Computed values

LAK on r²SCAN geometries predicts that an O atom (bonded to 1 In, 2 Ga and 1 Zn at 1.90 to 2.28 Å) in low-density non-crystalline InGaZnO₄ (mass density 5.24 g/cm³) (sample 2, generated by quenching, no defect introduced) (remark: such values missed their lab check; a learned potential made the glass) has a ¹⁷O QCC (C_Q) of 4.25 MHz.